Computed values

| formula | space group | system | method | remark | result |
|---|---|---|---|---|---|
| Si3C | P63mc | - | PBEsol | - | density of states within about 0.2 eV of the Fermi level 0.186 states/eV per atom |
| TiRhSn | P63/mmc | - | OFR2 | - | density of states within about 0.2 eV of the Fermi level 0.672 states/eV per atom |
| Sr3Zn3Bi2AsH3 | R3 | - | PET-OMAD-S (machine-learned potential) | - | bulk modulus 44 GPa |
| CGe3Si8 | P3m1 | - | r²SCAN | - | volume 19 Å³/atom |
| Cd4ZnHgSe6 | Cm | - | HISS+SOC | - | volume 27 Å³/atom |
| InGa2AlSb4 | P-42m | biaxial ε_∥ = +2%, (001) plane | SevenNet-l3i5 (machine-learned potential) | without LO-TO splitting | top optical phonon 250 cm-1 |
| TaB3 | C2/m | - | BEEF-vdW | - | energy of formation -0.4 eV/atom |
| Ca2Sc2O5 | P4/mmm | - | HSE06 | - | lowest optical phonon at the zone centre (negative if imaginary) -135.2 cm⁻¹ |